Calculated properties

ordered Sn<sub>0.5</sub>Ge<sub>0.5</sub> (P6<sub>3</sub>/mmc) / PBE / lowest optical phonon frequency at Γ (imaginary shown as negative) 64.13 cm^-1
TaNbSb2 (Imm2) / PBEsol / lowest optical phonon frequency at Γ (imaginary shown as negative) 105.3 cm^-1